crystal	case	method	remark	theoretical change in the band gap from the dopants' lattice strain alone [eV]
GaAs:Si (F-43m, [Si] = 1.4×10²¹ cm⁻³, 6.25% of the As sublattice)	periodic array of neutral dopants, at the undoped r2SCAN lattice	r2SCAN	not checked against measurements	0.017
c-Si (Fd-3m) at a substitutional Bi doping level of 7.7×10²⁰ cm⁻³ (atomic fraction 1.56%)	periodic array of neutral dopants, at the undoped r2SCAN lattice	r2SCAN	not checked against measurements	0.018